Computed values

Formula	System	Theory	Isotropic part of the nitrogen-14 hyperfine tensor [MHz]	Dipolar hyperfine coupling T of ¹⁴N (A∥ = A_iso + 2T) [MHz]	e²Qq/h (¹⁴N) [MHz]	Site spin magnetisation (Voronoi-cell integration) [electrons]
hexagonal BN	C-O pair (C_N–O_N), at the measured lattice, charge +1, spin 1/2, about Cs symmetry, nucleus: N with 3 B at 1.42 to 1.46 Å, 2.52 Å from the atom with the most spin	PBEsol on HSE06 geometries	0.35	1.64	-0.68	0.031
2H-AlN	Cd on the Al site, charge +1, spin 1, about C1 symmetry, nucleus: N with 3 Al at 1.85 to 1.90 Å and 1 Cd at 2.11 Å, 3.47 Å from the atom with the most spin	PBEsol on HSE06 geometries	2.29	5.02	2.41	0.242
hexagonal GaN	In-vacancy pair (In_Ga–V_N), charge 0, spin 1/2, about Cs symmetry, nucleus: N with 4 Ga at 1.93 to 1.96 Å, 3.85 Å from the atom with the most spin, mean of 2 alike	DD-PBE0 on HSE06 geometries	12.5	0.95	0.41	0.022